At the r2SCAN level, Pd$_4$CuGa [No. 65] shows a shear modulus of elasticity of 57 GPa and an E-modulus of 154 GPa.
According to r2SCAN, TlCu2O2 [Imma] has a shear modulus of elasticity of 12 GPa and an E-modulus of 33 GPa.
According to r²SCAN+rVV10, ScAl3N4 [Cm] has a shear modulus of elasticity of 89 GPa and an E-modulus of 230 GPa.
According to r2SCAN, Ta3Pt [Pm-3n] has a shear modulus of elasticity of 109 GPa and an E-modulus of 283 GPa.
According to r2SCAN, BaPt$_2$P$_3$ [No. 14] has a shear modulus of elasticity of 36 GPa and an E-modulus of 95 GPa.
At the r2SCAN level, Ga$_7$Ta$_8$ReF$_{48}$ [No. 1] shows a shear modulus of elasticity of 7 GPa and an E-modulus of 16 GPa.
According to r2SCAN, Ti2GeSi3 [Pmmn] has a shear modulus of elasticity of 105 GPa and an E-modulus of 247 GPa.
According to r2SCAN, LaIr2B2C [I4/mmm] has a shear modulus of elasticity of 80 GPa and an E-modulus of 215 GPa.
According to r²SCAN+D4, Ge$_2$Te$_3$ [No. 162] has a shear modulus of elasticity of 8 GPa and an E-modulus of 21 GPa.
At the r2SCAN level, CuPSe [No. 62] shows a shear modulus of elasticity of 28 GPa and an E-modulus of 75 GPa.
At the r²SCAN+rVV10 level, Bi$_2$In$_2$Se$_5$ [No. 156] shows a shear modulus of elasticity of 17 GPa and an E-modulus of 43 GPa.
At the r²SCAN+rVV10 level, La$_3$Mg$_3$Ru$_2$ [No. 123] shows a shear modulus of elasticity of 23 GPa and an E-modulus of 59 GPa.
According to PBEsol, ScZr$_3$N [No. 221] has a shear modulus of elasticity of 69 GPa and an E-modulus of 177 GPa.
At the r2SCAN level, Hg$_4$CdSe$_5$ [No. 119] shows a shear modulus of elasticity of 14 GPa and an E-modulus of 38 GPa.
According to r²SCAN+rVV10, CuMg$_2$GaSe$_4$ [No. 31] has a shear modulus of elasticity of 21 GPa and an E-modulus of 56 GPa.
According to r²SCAN+rVV10, Gd$_3$YO$_6$ [No. 206] has a shear modulus of elasticity of 60 GPa and an E-modulus of 158 GPa.